## indium gallium oxide (In₂Ga₄O₉) (P3̄c1, #165)
r²SCAN results
band gap pressure coefficient: 42.9 meV/GPa
calculated dE_g/d ln V: -8.99 eV
calculated volume deformation potential of the minimum direct band gap: -9.05 eV
bulk modulus (K): 209 GPa

## barium bismuth gold telluride (BaBiAuTe₃) (P2₁/m, #11)
r2SCAN+rVV10 results
band gap pressure coefficient: 66.4 meV/GPa
calculated dE_g/d ln V: -2.25 eV
calculated volume deformation potential of the minimum direct band gap: -2.82 eV
bulk modulus (K): 33.9 GPa

## KAl9O14 (P21/c)
r²SCAN results
band gap pressure coefficient: 35.8 meV/GPa
calculated dE_g/d ln V: -5.82 eV
calculated volume deformation potential of the minimum direct band gap: -5.75 eV
bulk modulus (K): 162 GPa

## yttrium indium sulfide (Y₃InS₆) (Cmc2₁, #36)
r²SCAN results
band gap pressure coefficient: -24.1 meV/GPa
calculated dE_g/d ln V: 1.61 eV
calculated volume deformation potential of the minimum direct band gap: 2.17 eV
bulk modulus (K): 66.8 GPa

## lithium rhodium hydride (Li₃RhH₄) (Cmcm, #63)
r²SCAN results
band gap pressure coefficient: -18.2 meV/GPa
calculated dE_g/d ln V: 0.76 eV
calculated volume deformation potential of the minimum direct band gap: 0.53 eV
bulk modulus (K): 41.7 GPa

## AgSO₄ (I4̄, #82)
r²SCAN results
band gap pressure coefficient: 20.5 meV/GPa
calculated dE_g/d ln V: -0.54 eV
calculated volume deformation potential of the minimum direct band gap: -0.32 eV
volume dependence of the magnetic moment, ∂ln m/∂ln V: -0.24
bulk modulus (K): 26.4 GPa

## C₁₀H₆CuN₆O₈ (P1̄, #2)
r2SCAN+rVV10 results
band gap pressure coefficient: -18.5 meV/GPa
calculated dE_g/d ln V: 0.32 eV
calculated volume deformation potential of the minimum direct band gap: 0.40 eV
bulk modulus (K): 17.2 GPa

## CrI2 (C2/m)
r2SCAN+U+rVV10 results
band gap pressure coefficient: -151 meV/GPa
calculated dE_g/d ln V: 2.34 eV
calculated volume deformation potential of the minimum direct band gap: 1.91 eV
volume dependence of the magnetic moment, ∂ln m/∂ln V: 0.09
bulk modulus (K): 15.5 GPa